Calculated properties

Crystal, Case, Method, Remark, "Initial-state average ICOHP of the back bonds to Al left unbroken, for surface Al that gains 1 added Br neighbours [eV]", Post-modification mean ICOHP of surviving Al-Al back bonds at surface Al bonded to 1 added Br [eV]
"Br adsorbed on clean Al(110), coverage 8.9 nm⁻²", 0.90 nm² cell, r2SCAN+rVV10, "a rebuilt layer, which a real surface needn't reach; from a provisional projection", -2.19, -2.15